1. Ni7Ta (I4/mmm): EAM (force field) volume 11.4 Å³/atom
2. Pb5SnSe6 (P-3m1), +3% biaxial strain in the (11-20) plane: PBEsol energy relative to the unstrained cell 14.64 meV/atom, mean in-plane stress, positive in tension 2.703 GPa
3. ordered Hg0.2Cd0.8Se0.4Te0.6 (R3m): HSE06 calculated band gap 0.76 eV
4. Sn2GeCuSe4 (Pm): r2SCAN+rVV10 density of states within about 0.2 eV of the Fermi level 0.430 states/eV per atom
5. SbS (P-3m1), (0001) plane strained biaxially by +0.5%: PET-OMat-S+D3(BJ) (machine-learned potential) energy relative to the unstrained cell 0.300 meV/atom, mean in-plane stress, positive in tension 0.385 GPa
6. Sn2In2Te5 (P3m1), P3m1 order with 36% unlike pairs: HSE06 (remark: doubtful: it includes the strain energy of another functional's geometry) formation energy -0.30 eV/atom
7. ZnAgCsSe2 (Cmme), keeping the CsAuZnSe2 lattice: r2SCAN+D4 mean electron effective mass 0.29 m_e
8. IrCrCaGe2 (I-4m2): r2SCAN calculated band gap 0.00 eV
9. Cd3SbI3 (Pm): optB88-vdW hole mass (harmonic mean over directions) 0.212 m_e
10. Zn2AgPt3 (P4/mmm): r2SCAN (remark: doubtful: two programs disagree under PBEsol) refractive index at 193 nm 1.608
11. RuLaC2 (Amm2): r2SCAN+rVV10 (remark: doubtful: it includes the strain energy of another functional's geometry) energy relative to the Cmcm structure 26.98 meV/atom
12. Pd8Ir (I4/mmm), keeping the IrFe8 lattice: PBEsol mean distance to the nearest neighbour 2.461 Å, mean distance from the Pd site to its 12 nearest neighbours 2.470 Å
13. α-cristobalite GeO2 (P41212): rVV10 calculated band gap 3.42 eV; vs expt.: GeO2 (amorphous): optical gap 5.63 eV
14. C20H13Br2As (P-1): r2SCAN+D3(BJ) volume 11.6 Å³/atom
15. FeWTa2 (P4/mmm), ferromagnetic (001) planes stacked antiferromagnetically: r2SCAN density of states within about 0.4 eV of the Fermi level 0.679 states/eV per atom, largest spin moment on one atom 1.565 μB
16. Np (P4/nmm), under biaxial strain of +3% in the (001) plane, other dimensions fixed: HSE06 (remark: doubtful) mean Fermi velocity 2.812 10⁵ m/s